{"compound": "titanium monosilicide (TiSi)", "space_group": "No. 62", "system": "vacancy-assisted niobium migration, on the Ti site, paired with a V_Ti, axes b < c < a", "method": "r2SCAN", "remark": "not checked against measurements; activation energies built on it missed their lab check", "migration barrier (along [010]) [eV]": 3.91, "upper bound on the migration barrier (in all three dimensions) [eV]": 4.39, "top of the highest hop in which the guest moves (above the lowest guest-vacancy pair) [eV]": 3.91}
{"compound": "the gas-phase abstraction B(CH3)3 + CF3 → B(CH2)(CH3)2 + CHF3", "method": "ωB97X-D3(BJ)", "C-H distance (new bond in the second product) [Å]": 1.10, "C-H Mayer bond order (new bond in the second product)": 0.99, "Hirshfeld charge on the C in the second product [e]": 0.21}
{"compound": "Mo/o-Hf₀.₅Zr₀.₅O₂/Mo stack in short circuit ((001)-oriented Pca2_1 film, (110)-oriented metal)", "system": "8 cation planes thick, ordered alloy, bcc Mo strained to fit the film, abrupt single-domain model, polarization counted from cubic fluorite, with Zn in place of all the outermost cations and 1 O removed for each outermost cation at its top interface, polarized toward the top interface", "method": "PBEsol on r2SCAN+rVV10 geometries", "remark": "not checked against measurements; the film became distorted at an interface", "shift of the top interface's electron barrier from the stoichiometric interface's [eV]": 0.20}
{"compound": "tungsten segregated at the Rh(111)∥TiN(001) coincidence interface", "system": "one solute per 1.00 nm² of interface, lattice-matched at 16:11 surface cells with a 4.3° twist, mismatch strain of 2.4% and -0.8% taken up by TiN", "method": "RPBE", "remark": "the same calculation in r2SCAN missed its lab check; an idealized interface, with no sites tried inside the TiN", "Rice-Wang change in the work of separation per solute atom (negative if embrittling) (solute on the Rh fracture surface) [eV]": -0.18}
{"compound": "clean (0001) face of α-phase Al₂O₃", "system": "band of the antisymmetric C-H stretch of CH3 bonded to N (the lower in wavenumber of 2 such; 2 modes per cell) at the reacting site after the step SiMe2(NMe2)2 → SiMe2(NMe2)* + NMe2*, simulation cell of 1.4 nm²", "method": "PBEsol", "remark": "not checked against measurements; other bonds also changed, which the equation doesn't show; the product may have lower forms; rough, from few k-points", "infrared intensity (per cell, summed over both in-plane directions) [km/mol]": 29}
{"compound": "gaseous Mo(vtms)(CO)5", "system": "name: pentacarbonyl(vinyltrimethylsilane)molybdenum", "method": "G0W0@ωB97X-D3(BJ)//ωB97X-D3(BJ)", "remark": "not checked against measurements", "binding energy of occupied level 25 (counted from the highest, with levels of like energy grouped) [eV]": 34.4}
{"compound": "amorphous In-Ga-Zn-O (In:Ga:Zn = 2:1:1)", "system": "O atom (bonded to 3 In and 1 Ga; 3.81 Å from the defect) at an O vacancy (charge 0; the missing O was bonded to 1 In and 2 Ga; nearest metals In at 1.6 Å, Ga at 1.7 Å, Ga at 2.2 Å, Zn at 3.4 Å and Zn at 3.5 Å)", "method": "r2SCAN", "remark": "such values missed their lab check; a learned potential made the glass", "quadrupole coupling C_Q of ¹⁷O [MHz]": 2.75, "field-gradient asymmetry η": 0.61}
{"compound": "W2C", "space_group": "P-31m", "system": "Hf migration by the vacancy mechanism, on W's site, paired with a vacancy of W", "method": "r2SCAN", "remark": "not checked against measurements; activation energies built on it missed their lab check", "migration barrier (within the (001) plane) [eV]": 3.06, "upper bound on the migration barrier (in all three dimensions) [eV]": 3.24, "top of the highest hop in which the guest moves (above the lowest guest-vacancy pair) [eV]": 2.84}
{"compound": "glassy Ga₂O₃", "system": "O atom (bonded to 4 Ga at 1.85 to 2.16 Å), undefected host, quenched structure no. 6", "method": "r2SCAN", "remark": "such values missed their lab check; a learned potential made the glass", "quadrupole coupling C_Q of ¹⁷O [MHz]": 2.07, "field-gradient asymmetry η": 0.86}
{"compound": "hydroxylated m-HfO₂(-111) (terminal OH: 2.3 nm⁻², bridging OH: 2.3 nm⁻²) with 3.1 nm⁻² F replacing OH", "system": "recoil ejection of HfF from the surface, Hf at z_top − 2.66 Å (z_top = highest atom), HfF kicked as one unit along the outward normal with its shared ligands, bonded to the surface via 6 Hf-O and 1 F-Hf, A = 1.31 nm², T = 0 K, 22.49 eV recoil, single trajectory, fragment = kicked atoms + ligands that went with them − any that came off", "method": "r2SCAN molecular dynamics", "remark": "may be off, as the trajectory didn't conserve energy well", "force pulling the departing fragment back (at 100.3 fs) [eV/Å]": 3.74, "force pulling the departing fragment back (at 121.3 fs) [eV/Å]": 3.66, "force pulling the departing fragment back (at 145.3 fs) [eV/Å]": 1.93, "force pulling the departing fragment back (at 173.8 fs) [eV/Å]": -0.40, "force pulling the departing fragment back (at 200.8 fs) [eV/Å]": 0.39, "force pulling the departing fragment back (at 229.3 fs) [eV/Å]": 0.26}
{"compound": "clean (010) facet of α-MoO₃", "system": "ligand transfer O* + POCl3 → O-POCl2* + Cl*, which hands Cl to a top Mo atom (originally bonded to 6 O), cell area 1.29 nm²", "method": "ωB97M-V//r2SCAN+rVV10", "remark": "not checked against measurements; the slab may be too thin", "adsorption energy before reaction (negative if bound) [eV]": -0.55, "reaction energy (from the separated reactants to the product) [eV]": 0.39}
{"compound": "Rh(acac)(cod) adsorbed on Rh(111) precovered with 11.4 Al per nm²", "system": "1.57 nm² cell, acac: acetylacetonate, cod: 1,5-cyclooctadiene", "method": "RPBE//rev-vdW-DF2", "remark": "the same calculation in rev-vdW-DF2 missed its lab check on clean surfaces; a bond is so stretched that an adsorbate may be little more than its pieces; the layer has a lower arrangement that the search missed; the search may have missed a lower arrangement of the layer; it binds differently on the clean surface", "change in adsorption energy from the clean surface (positive if weaker) [eV]": -2.32}
{"compound": "amorphous In-Ga-Zn-O (In:Ga:Zn = 3:2:1)", "system": "O atom (bonded to 2 In and 1 Ga; to 2 In and 2 Ga without the defect; 3.64 Å from the defect) at interstitial H (charge -1; as a hydroxyl; nearest metals Ga at 2.5 Å, In at 2.7 Å, In at 2.9 Å, In at 2.9 Å and In at 3.0 Å)", "method": "r2SCAN", "remark": "such values missed their lab check; a learned potential made the glass; it may ionize in a larger cell; metals trap two of the electrons, and in HSE06 such forms are almost never as stable as charge +1; includes a lasting rearrangement of the glass", "quadrupole coupling C_Q of ¹⁷O [MHz]": 5.66, "field-gradient asymmetry η": 0.85}
{"compound": "aluminum antimonide (AlSb)", "space_group": "No. 216", "system": "Sb-site Te in the core of the 30° Sb-core Shockley partial, Burgers vector 1/6⟨112⟩, line along ⟨110⟩, glide plane (111), core structure: glide set, with its core atoms paired along the line, one defect per 17.5 Å of line", "method": "HSE06 on r2SCAN geometries", "remark": "the same calculation in r2SCAN missed its lab check in Si; the core shifts or is rebuilt, so it depends on the defects' spacing; includes the potential of a charged line, which depends on the cell", "binding energy to the dislocation (positive if they attract, Fermi level 0.14 eV above the valence band) [eV]": -0.04, "binding energy to the dislocation (positive if they attract, Fermi level 1.01 eV above the valence band) [eV]": 1.07}
{"compound": "a single Mo adatom on two layers of pseudomorphic Rh on Cu(111)", "method": "r2SCAN+rVV10", "remark": "probably depends on the cell's size; the slab's magnetism may be an artefact; the added element's arrangement is assumed", "distance to the nearest Rh atom (at the easiest hop's saddle) [Å]": 2.36, "height above the clean surface's outermost atom (at the easiest hop's saddle) [Å]": 1.47, "Bader charge (at the easiest hop's saddle) [e]": 0.80, "magnitude of its Hirshfeld spin moment (at the easiest hop's saddle) [μB]": 0.34}
{"compound": "InGaZnO₄ with an amorphous structure", "system": "reaction In-O + NH3 → In-NH2 + H-O of one molecule with one In-O bond, one representative bond of length 2.14 Å between the attacked In (bound to 6 O) and the departing O (bound to 1 Ga and 2 In, at 120° and 131° to the bond)", "method": "rev-vdW-DF2 on r2SCAN+rVV10 geometries", "remark": "not checked against measurements; a learned potential made the glass; other bonds change too; the search is unsure in glasses with a metal", "energy of the molecule beside the bond before it reacts (relative to the free gas and the empty glass) [eV]": 1.91}